Simulation summary

According to HSE06, a pair made of Si on the N site and Si on the N site in β-silicon nitride [P6₃/m] (lowest formation energy configuration for each q) (remark: not checked against measurements) has a change in formation energy at a hydrostatic volume change of -1.5% (charge 0) of 773 meV, a change in formation energy at a hydrostatic volume change of +1.5% (charge 0) of -768 meV, a change in formation energy at -2% biaxial strain in the (001) plane (charge 0) of 2293 meV, a change in formation energy at +2% biaxial strain in the (001) plane (charge 0) of -2396 meV, a change in formation energy at -1% strain under uniaxial stress along [100] in the most favourable orientation (charge 0) of 332 meV and a change in formation energy at +1% strain under uniaxial stress along [100] in the most favourable orientation (charge 0) of -347 meV. At the binary-encounter-Bethe (BEB) theory on G0W0 levels//ωB97X-D3(BJ) level, gaseous GaHI (name: hydridoiodogallium) (remark: not checked against measurements) shows a total electron-impact ionization cross section at 10 eV of 0.265 Å², a total electron-impact ionization cross section at 12 eV of 1.42 Å², a total electron-impact ionization cross section at 15 eV of 3.23 Å², a total electron-impact ionization cross section at 20 eV of 5.61 Å², a total electron-impact ionization cross section at 30 eV of 8.19 Å² and a total electron-impact ionization cross section at 50 eV of 9.60 Å². At the ωB97X-D3(BJ) level, the product complex of the gas-phase ligand exchange Ti(N(CH3)2)2Cl2 + Al(CH3)3 → Ti(N(CH3)2)2(CH3)Cl + Al(CH3)2Cl (spin singlet) shows an entropy at 298 K and 1 bar relative to the separated reactants of -212.4 J/(mol K), a N-Al distance (additional bond between the two reactants) of 1.95 Å, a N-Al Mayer bond order (additional bond between the two reactants) of 0.56 and a total Hirshfeld charge on the first reactant's atoms of 0.10 e. According to r2SCAN+rVV10 on rev-vdW-DF2 geometries, an ordered monolayer of the alcohol C18H38O (R-OH → RO* + H*, R = octadecyl, H* on a surface anion) on bare tetragonal SrTiO3(001), TiO2-ended (molecules packed at 3.3 per nm², 1 to a cell) (remark: not checked against measurements) has a reaction energy per molecule (from the uncoated surface and the gas, negative if favourable) of -3.05 eV. According to HSE06, interstitial H near the interface of HfO2 on In-terminated InP(001) (4.5 Å into the InP from interface 2, the lower cation-terminated (001) face of InP against HfO2, bonded to 1 H at charge +1, bonded to 1 In at charge -1) (remark: one site in one model; the defect moves or rebonds away from this site; its depth differs with its charge; this method missed its lab check) has an effective correlation energy U (charge 0) of -2.10 eV. At the binary-encounter-Bethe (BEB) theory on G0W0 levels//ωB97X-D3(BJ) level, gaseous TiCp2Cl (name: chlorobis(cyclopentadienyl)titanium) (remark: not checked against measurements) shows a total electron-impact ionization cross section at 8 eV of 0.0598 Å², a total electron-impact ionization cross section at 10 eV of 0.763 Å², a total electron-impact ionization cross section at 12 eV of 2.66 Å², a total electron-impact ionization cross section at 15 eV of 6.40 Å², a total electron-impact ionization cross section at 20 eV of 13.2 Å² and a total electron-impact ionization cross section at 30 eV of 22.8 Å². According to DD-PBE0 on HSE06 geometries, an Ag-for-Al substitution in α-alumina [R3̄c] (charge -1, spin 1/2, about C1 symmetry, nucleus: O with 3 Al at 1.81 to 1.95 Å and 1 Ag at 2.02 Å, 2.02 Å from the atom with the most spin) has an isotropic ¹⁷O hyperfine coupling a of -58.8 MHz, an axial ¹⁷O hyperfine coupling b (A∥ = a + 2b) of -26.0 MHz and a net spin on the atom (in its Voronoi cell) of 0.143 electrons. At the r2SCAN level, a Zn atom (bonded to 4 O at 1.86 to 2.21 Å) in amorphous In-Ga-Zn oxide (In:Ga:Zn = 1:3:6) (defect-free, quenched sample 7) (remark: such values missed their lab check; a learned potential made the glass) shows a quadrupole coupling C_Q of ⁶⁷Zn of 33.2 MHz and a field-gradient asymmetry η of 0.72. At the rev-vdW-DF2 level, the transition state for C penetration into the Ti(0001) surface (C areal density 1.9 nm⁻², path endpoints: lowest-energy sites on the surface and up to 2.15 Å below it) (remark: magnetic, but relaxed without spin) shows a height of C above the clean surface's top atoms of -0.14 Å, a distance from C to the nearest Ti of 1.99 Å and a Bader charge of C of -1.81 e. At the r2SCAN+rVV10 level, one H2O molecule in amorphous ZnSnO3 (at one cell's bottleneck, in a ring of 3 Sn, 2 Zn and 5 O atoms, centred 1.67 Å from the nearest atom of the undisturbed glass, closest contact H to O 1.27 Å) (remark: a learned potential made the glass; bonds of the glass change; for the intact gas, which may also react with the glass) shows a length of the hop over the barrier of 2.7 Å and a largest net move of an atom of the glass in the hop over the barrier of 1.5 Å. At the PBEsol ΔSCF on r2SCAN+rVV10 geometries level, a surface Ti atom (bonded to 2 F and 4 O, and to O of the adsorbate; 1.5 Å below the adsorbate-free surface's top heavy atom) beside intact adsorbed EtOH on fluorinated anatase TiO2(101), with 5.2 terminal F and 5.2 bridging F per nm² (coverage 0.86 per nm²) (remark: its lab check passed, but had no case like this; its calibration, in a metal, may not carry over; less sure, as electrons probably drifted into a level that the hole pulls down; functionals disagree widely; less sure for a transition metal in a compound) shows a core-level Ti 2p3/2 binding energy (from the vacuum level of the adsorbate-free surface, calibrated to one measured line) of 465.23 eV. According to HSE06 ΔSCF on r2SCAN+rVV10 geometries, a C atom (in a molecule with no bond to the surface; bonded to 3 H and C) of intact adsorbed butanal on α-cristobalite SiO₂(101) surface with 2.4 OSi(CH3)3 and 2.4 OH groups per nm² (coverage 0.61 × 10¹⁴ cm⁻²) (remark: its lab check passed, but had no case like this; one of several forms of this termination; at best metastable, as a reacted form is lower) has a core-level C 1s binding energy (from the vacuum level of the adsorbate-free surface, calibrated to one measured line) of 290.14 eV.